Computed values

[r²SCAN+rVV10] LiGeSbTe3 (P1, no. 1): volume = 28.3 Å³/atom
[r2SCAN meta-GGA] spinel Y2CdSe4: bulk modulus = 57 GPa
[r2SCAN meta-GGA] Pd2TiIn (Fm-3m): bulk modulus = 158 GPa
[r2SCAN meta-GGA] Rh7Sb (Fm-3m, no. 225): spin polarisation of the current, negative for the minority spin = 0.00 %, lowest plasma frequency of any direction = 5.61 eV, highest plasma frequency of any direction = 5.61 eV, resistivity times mean free path = 6.9 10⁻¹⁶ Ω m², resistivity times mean free path, along the best axis = 6.9 10⁻¹⁶ Ω m², resistivity times mean free path, along the worst axis = 6.9 10⁻¹⁶ Ω m²
[DFT (PBEsol)] Y2Hf2N3 (C2/m, no. 12): net moment = 0.00 μB/atom
[r²SCAN+rVV10] Nb3VSe6 (P6322, no. 182) (remark: the magnetic order is undecided): largest atomic moment = 1.93 μB, magnetisation = 0.12 T, size of the spin polarisation at Fermi level = 63 %, lead of parallel spins over the best other order = 1 meV per magnetic atom
[band alignment (HSE06, as a correction to r²SCAN+rVV10)] ilmenite-type zinc metatitanate (R-3, no. 148), (0001) surface: margin for making hydrogen at pH 7 by HSE06 = 1.48 eV, margin for making oxygen at pH 7 by HSE06 = 2.07 eV, limiting margin for splitting neutral water by HSE06 at the most stable face = 1.48 eV
[r2SCAN meta-GGA] CaRh3 (C2/m, no. 12), (110) surface: surface energy = 1.60 J/m2
[r2SCAN meta-GGA] Pt3Be2 (P-3m1, no. 164), (01-11) surface: surface energy = 2.05 J/m2
[RPBE] permingeatite (Cu3SbSe4), (102) surface (remark: relaxed again to a volume 9% larger than its try's): adsorption energy of H by RPBE = -0.17 eV, adsorption energy of OH by RPBE = 0.67 eV, adsorption energy of H less that of OH by RPBE = -0.85 eV
[HSE06 hybrid DFT] GaTiTaO6 (P42nm, no. 102): calculated band gap = 3.52 eV
[r2SCAN meta-GGA] V2Fe3Pt3 (Pmmm, no. 47): volume = 13.6 Å³/atom
[r2SCAN meta-GGA] YTa3N6 (P21/m, no. 11), H interstitial defect (H_i) (remark: in a cell of 40 atoms): volume that one added H atom takes up = 2.9 Å³
[r2SCAN meta-GGA] Y2CuGe3 (Fmmm), dilute Al solute: heat of solution of Al = 0.00 eV, heat of solution of Al at saturation = 0.22 eV, change of volume by one atom of Al = 2.5 Å³
[r2SCAN meta-GGA] Ag2In2TeS3 (C2, no. 5): volume = 26.7 Å³/atom
[r²SCAN+U] Ba7SrNi8F32 (P1, no. 1): net moment = 0.00 μB/atom